Calculations on Pt9MnHf2 [P4/mmm, #123] with HSE06 yield a calculated E_gap of 0.0 eV.
With HSE06, we obtain for NiRb3H6 [Fm-3m, #225] a calculated E_gap of 0.0 eV.
Calculations on AlGa4N2As3 [R3m, #160] (uniaxial strain ∥ [1-100]: -1%) with PBEsol yield a calculated E_gap of 0.0 eV.
With HSE06+D3, we obtain for HfClI3 [P63mc] a calculated E_gap of 4.1 eV.
With HSE06, we obtain for CoNaC4O4 [I-4m2, #119] a calculated E_gap of 4.7 eV.
With LDA, we obtain for ZrHf2O [Cc, #9] (biaxially strained by +1% in the (001) plane) a calculated E_gap of 0.0 eV.
Calculations on CClN [I4mm] (at 4 GPa) with HISS yield a calculated E_gap of 6.6 eV.
With HSE06, we obtain for hafnium orthosilicate (HfSiO4) [Cmmm, #65] a calculated E_gap of 3.6 eV. When HfSiO4 (amorphous) is measured, the band gap is 6.0 eV.
Calculations on C4H8N10O8 [P-1, #2] with HSE06+D3(BJ) yield a calculated E_gap of 3.8 eV.
Calculations on Cd3BeMg2Se6 [P3m1, #156] with HSE06 yield a calculated E_gap of 2.0 eV.
With evGW0@PBEsol, we obtain for LiNGeO [R-3, #148] a calculated E_gap of 2.6 eV.
Calculations on CuAl2-type NiTa2 [I4/mcm, #140] with HSE06 yield a calculated E_gap of 0.0 eV. In the lab, it shows a band gap of 0 eV (C16, a metal, no gap).
With evGW0@PBEsol, we obtain for C2N2Te3 [Pnma, #62] a calculated E_gap of 3.0 eV.
With HSE06+D3(BJ), we obtain for AsOF [P2_1, #4] a calculated E_gap of 5.4 eV.
Calculations on ordered Mg0.5Cd0.5Se [Amm2, #38] with HSE06 yield a calculated E_gap of 2.4 eV.
With HSE06, we obtain for MnRbCs2O4 [Imm2, #44] (up-up-down spin configuration) (remark: doubtful: the run may have ended in a false, metastable or unconverged electronic or spin state) a calculated E_gap of 3.7 eV.